Simulation summary

ωB97M-V//ωB97X-D3(BJ) run on gas-phase dissociation Ge(NH2)(dmamp)⁺ → Ge(NH2) + dmamp⁺ (rearranged), dmamp: 1-dimethylamino-2-methyl-2-propoxo (remark: not checked against measurements) finished: 0 K dissociation energy = 1.68 eV
ωB97M-V//ωB97X-D3(BJ) run on the gas-phase dissociation Ge(SMe)4⁺ → Ge(SMe)3 + SMe⁺ (rearranged) (remark: not checked against measurements) finished: 0 K dissociation energy = 2.73 eV
ωB97M-V//ωB97X-D3(BJ) run on gas-phase dissociation Zr(NMe2)3(SMe)⁺ → Zr(NMe2)3⁺ + SMe (remark: not checked against measurements) finished: 0 K dissociation energy = 1.89 eV
ωB97M-V//ωB97X-D3(BJ) run on gas-phase dissociation Mo(CO)(PH3)⁻ (rearranged) → Mo(PH3)⁻ (as loosely held pieces) + CO (remark: not checked against measurements) finished: 0 K dissociation energy = 2.81 eV